First-principles data

With GW (G₀W₀@PBE), we obtain for In2GaAlO6 (R3, no. 146) a theoretical band gap E_g of 3.71 eV. With HSE, we obtain for Cd3SnSe3Te (P3m1, no. 156) (fixed Cd3ZnSe3Te cell) a theoretical band gap E_g of 1.10 eV. With GGA-PBE, we obtain for Co2NiSi6 (I4/mmm, no. 139) ([110] axis strained uniaxially by +1%) a theoretical band gap E_g of 0.00 eV. With r2SCAN+D3(BJ), we obtain for ordered WSe0.5Te1.5 (P-3m1, no. 164) (at 4 GPa) a theoretical band gap E_g of 0.58 eV.